Computed values

compound & space group & case & theory & remark & result \\
\hline
Al(CH3CH(CH2)CH3)2Cp adsorbed on Al-terminated θ-CuAl2(001) & - & - & optB88-vdW//rev-vdW-DF2 & the same calculation in rev-vdW-DF2 missed its lab check & formation energy (against Al(CH3CH(CH2)CH3)2Cp(g)) -1.42 eV; formation energy (against Al(s), CH4(g) and H2(g)) 9.25 eV \\
α-quartz SiO$_2$ & - & N–F defect pair (N$_{O}$–F$_{i}$), charge 0, C1 symmetry, atom: the defect's N, with 1 F and 2 Si as neighbours & r2SCAN meta-GGA & - & single-atom (Einstein) wavenumber (stiffest axis, with all other atoms held) 1033 cm-1; single-atom (Einstein) wavenumber (middle axis, with all other atoms held) 785 cm-1; single-atom (Einstein) wavenumber (softest axis, with all other atoms held) 281 cm-1 \\
single gas-phase pair of neutral Rb and Nb atoms & - & lowest-energy state found, μ > 0 for Nb(δ+) polarity & scalar-relativistic r2SCAN & - & dipole moment (0.3 Å apart) 0.93 D; dipole moment (0.35 Å apart) -1.72 D; dipole moment (0.4 Å apart) -1.70 D; dipole moment (0.45 Å apart) 1.18 D; dipole moment (0.5 Å apart) -0.65 D; dipole moment (0.6 Å apart) -1.49 D \\
bare (110) face of molybdenum & - & HfCl4 adsorbed on a full inhibitor layer of ethanol (bound by EtOH → C2H5O* + ½ H2; 5.9 per nm²), less one molecule per cell,, 1.54 nm² surface unit cell, gas-phase pressure of 10 Pa & transition-state theory on r2SCAN+rVV10 & not checked against measurements; it binds more strongly between the inhibitors; its electronic state is in doubt; rates may be too high at low temperature; the reference layer relaxed to a lower form; with estimated vibrations & log10 of the equilibrium fractional coverage by the intact molecule, ignoring reactions (250 °C) -10.0 \\
aqueous-phase scission of the silicon–oxygen bond in SiF$_3$-OSi(OH)$_3$ (a molecular model for SiO$_2$) by H$_3$PO$_4$ & - & 3 additional explicit water molecules, 1 M etchant, associative mechanism & PBE0-D3(BJ)/SMD//B3LYP-D4 & this method missed its lab check; the change with temperature is unreliable & log10 of the Eyring rate per bond in s⁻¹ (80 °C, 1 mol/L of etchant) 4.3; log10 of the Eyring rate per bond in s⁻¹ (160 °C, 1 mol/L of etchant) 3.6 \\
surface reaction SiN(ads) → N(ads) + Si(ads) on Si-terminated C54-phase TiSi$_2$(111) & - & - & RPBE//rev-vdW-DF2 & - & activation barrier from the adsorbed reactant 0.53 eV \\
MgO & Fm$\bar{3}$m & Sc atom occupying a Mg lattice site (Sc$_{Mg}$), charge state +1 & r2SCAN meta-GGA & - & on-site force constant of Sc (in any direction) 20.6 eV/Å² \\
the gas-phase reaction Hf(OMe)3(SMe) → Hf(OMe)3 + SMe & - & - & a collision-limit estimate on r2SCAN-D4//PBE0-D3(BJ) & not checked against measurements & log10 of an upper bound on the high-pressure rate constant in s⁻¹ (200 °C) -19.4; log10 of an upper bound on the high-pressure rate constant in s⁻¹ (300 °C) -12.5; log10 of an upper bound on the high-pressure rate constant in s⁻¹ (400 °C) -7.6 \\
a rearranged form of bare β-Si3N4(0001), after replacing 2 N by 3 O at 1.3 places per nm² & - & 1.50 nm² cell & r2SCAN+rVV10 & a rebuilt layer, which a real surface needn't reach & highest occupied level of the slab's upper half (relative to vacuum) -6.54 eV; lowest unoccupied level of the slab's upper half (relative to vacuum) -3.26 eV \\
gaseous RuO2I2⁺ & - & doublet, rearranged, cation of: diiododioxoruthenium & ωB97X-D3(BJ) & - & shortest Ru-O distance 1.632 Å; shortest Ru-I distance 2.552 Å \\
gas-phase reaction SiCl3(OSiH3) → SiCl3 + OSiH3 & - & - & r2SCAN-D4//PBE0-D3(BJ) & not checked against measurements & bond dissociation enthalpy at 298 K 525.5 kJ/mol \\
amorphous Al$_2$O$_3$ film surface with an areal OH density of 7.2/nm² & - & MoO2Cl2 adsorbed on a full inhibitor layer of 1,2,4-triazole (bound by triazole + OH* → C2H2N3* + H2O; 2.7 per nm²), less one molecule per cell,, A = 1.11 nm² per cell & rev-vdW-DF2//r2SCAN+rVV10 & not checked against measurements; one patch of a glass that a learned potential made; the slab has a lower form & molecular adsorption energy (negative if bound) -1.25 eV \\